Simulation summary

r2SCAN predicts that a Ga atom (bonded to 5 O; 3.93 Å from the defect) at an O vacancy (charge 0; the missing O was bonded to 2 In and 1 Ga; nearest metals In at 1.4 Å, Ga at 1.7 Å, In at 2.2 Å, Ga at 3.7 Å and Ga at 3.7 Å) in amorphous form of InGaZnO4 (remark: such values missed their lab check; a learned potential made the glass) has a C_Q (e²qQ/h) of ⁷¹Ga of 15.0 MHz and an electric-field-gradient (EFG) asymmetry η of 0.07.
r2SCAN gives a Ga atom (bonded to 4 O; 3.14 Å from the defect) at an O vacancy (charge +2; the missing O was bonded to 4 Ga; nearest metals Ga at 1.9 Å, Ga at 2.1 Å, Ga at 2.4 Å, Ga at 2.6 Å and Ga at 3.1 Å) in amorphous Ga2O3 (remark: such values missed their lab check; a learned potential made the glass) a C_Q (e²qQ/h) of ⁷¹Ga of 10.7 MHz and an electric-field-gradient (EFG) asymmetry η of 0.34.